Simulation summary

Task: estimate the DFT (PBEsol) result for a $\mathrm{Pd_{Ni}}$ center in NiPtCo [P3m1] (x_Pd = 25%).
Answer: electronic DOS in a window of about ±0.4 eV centered on the Fermi energy 1.144 states/eV per atom, spin polarisation in the vicinity of the Fermi level -62.97 %, net spin magnetic moment per cell 10.69 μB and largest local spin magnetic moment μ$_{spin}$ 1.851 μB

Task: estimate the DFT-LDA result for Si$_7$CGe$_6$ [P1].
Answer: electronic DOS in a window of about ±0.4 eV centered on the Fermi energy 0.077 states/eV per atom

Task: estimate the DFT (PBEsol) result for the (11-20) surface plane of niccolite (NiAs) (7.2 Å thick).
Answer: electronic DOS in a window of about ±0.4 eV centered on the Fermi energy 0.603 states/eV per atom

Task: estimate the WC result for a $\mathrm{N_{C}}$ center (site 3 of 3) in Ta$_2$Zr$_3$C$_5$ [R-3m] (x_N = 20%).
Answer: electronic DOS in a window of about ±0.4 eV centered on the Fermi energy 0.274 states/eV per atom

Task: estimate the DFT (PBEsol) result for Pt4SiGe [Cmmm].
Answer: electronic DOS in a window of about ±0.4 eV centered on the Fermi energy 0.266 states/eV per atom

Task: estimate the PW91 result for TlLiGe [P6$_3$mc].
Answer: electronic DOS in a window of about ±0.4 eV centered on the Fermi energy 0.222 states/eV per atom

Q: What does DFT (PBE) give for a $\mathrm{O_{N}}$ center in WHfN$_2$ [P-6m2] (site fraction 1/18)?
A: The electronic DOS in a window of about ±0.4 eV centered on the Fermi energy is 0.399 states/eV per atom.

Task: estimate the DFT (PBE) result for CaMg4Hf [P-6m2].
Answer: electronic DOS in a window of about ±0.4 eV centered on the Fermi energy 0.961 states/eV per atom

Q: What does WC give for Zr$_3$HfCN$_3$ [P3m1]?
A: The electronic DOS in a window of about ±0.4 eV centered on the Fermi energy is 0.263 states/eV per atom.

Task: estimate the DFT (PBE) result for Si6CSnGe4 [Cm].
Answer: electronic DOS in a window of about ±0.4 eV centered on the Fermi energy 0.126 states/eV per atom

Task: estimate the r2SCAN meta-GGA result for ZrScAg6 [P-6m2].
Answer: electronic DOS in a window of about ±0.4 eV centered on the Fermi energy 0.706 states/eV per atom

Task: estimate the DFT (PBE) result for a $\mathrm{Sr_{Y}}$ center in YB$_2$C$_2$ [P4/mbm] (site fraction 1/8).
Answer: electronic DOS in a window of about ±0.4 eV centered on the Fermi energy 0.158 states/eV per atom

Task: estimate the r2SCAN meta-GGA result for Nb$_2$PbBaO$_6$ [P4/mmm].
Answer: electronic DOS in a window of about ±0.4 eV centered on the Fermi energy 0.301 states/eV per atom

Task: estimate the DFT (PBE) result for a $\mathrm{Nb_{Zr}}$ center in Ti$_2$ZrN$_3$ [C2/m] (site fraction 1/5).
Answer: electronic DOS in a window of about ±0.4 eV centered on the Fermi energy 0.435 states/eV per atom

Task: estimate the rSCAN result for fluorite-type CuAl$_2$ [Fm-3m].
Answer: electronic DOS in a window of about ±0.4 eV centered on the Fermi energy 0.262 states/eV per atom

Q: What does vdW-DF-cx give for a neutral $\mathrm{V_{Si}}$ center in cubic SiP$_2$ (simulation box of 24 atoms)?
A: The electronic DOS in a window of about ±0.4 eV centered on the Fermi energy is 0.312 states/eV per atom.

Q: What does DFT (PBEsol) give for a $\mathrm{W_{Mo}}$ center (site 2 of 2) in delta3-MoN (site fraction 1/16)?
A: The electronic DOS in a window of about ±0.4 eV centered on the Fermi energy is 0.402 states/eV per atom.

Q: What does r2SCAN meta-GGA give for a neutral $\mathrm{C_{i}}$ center in NaCl-type HfC (simulation box of 32 atoms)?
A: The electronic DOS in a window of about ±0.4 eV centered on the Fermi energy is 0.140 states/eV per atom.

Task: estimate the LAK result for a neutral $\mathrm{V_{Mg}}$ center (site 3 of 3) in AlMg$_7$ [P-6m2] (simulation box of 48 atoms).
Answer: electronic DOS in a window of about ±0.4 eV centered on the Fermi energy 0.361 states/eV per atom

Q: What does DFT (PBE) give for a neutral Ni vacancy in CoNiSi4 [R-3m] (24-atom cell)?
A: The electronic DOS in a window of about ±0.4 eV centered on the Fermi energy is 0.259 states/eV per atom.

Task: estimate the PBE+D3(BJ) result for a $\mathrm{N_{S}}$ center (site 3 of 3) in WTaS$_3$Te [P3m1] (x_N = 3.7%).
Answer: electronic DOS in a window of about ±0.4 eV centered on the Fermi energy 0.383 states/eV per atom

Task: estimate the DFT (PBEsol) result for a neutral $\mathrm{Al_{W}}$ center (next to 8 Al and 4 Ni) in Al$_5$NiW$_2$ [P4/mmm] (simulation box of 32 atoms).
Answer: electronic DOS in a window of about ±0.4 eV centered on the Fermi energy 0.392 states/eV per atom and largest local spin magnetic moment μ$_{spin}$ 0.000 μB

Q: What does DFT (PBE) give for a $\mathrm{Ge_{Fe}}$ center in Fe$_8$NiCo$_3$ [Pm-3m] (site fraction 1/16)?
A: The electronic DOS in a window of about ±0.4 eV centered on the Fermi energy is 0.801 states/eV per atom, the spin polarisation in the vicinity of the Fermi level is -51.31 %, the net spin magnetic moment per cell is 51.37 μB and the largest local spin magnetic moment μ$_{spin}$ is 2.805 μB.

Task: estimate the optB88-vdW result for a $\mathrm{Pb_{Zr}}$ center (next to 2 C and 4 N) in Zr$_4$CN$_3$ [Pm-3m] (x_Pb = 6.25%).
Answer: electronic DOS in a window of about ±0.4 eV centered on the Fermi energy 0.308 states/eV per atom